{"formula": "oxygen vacancy after N addition in the near-interface region of Al2O3 (amorphous) on In2O3(001) (bixbyite)", "case": "1.2 Å from interface 1 on the amorphous Al2O3 side", "xc": "HSE06", "remark": "one site in one model; the passivant doesn't stay bonded at the defect; includes a wider rearrangement of the stack; this method missed its lab check", "transition level above valence band of bixbyite In2O3 (+5/+4) [eV]": 1.29}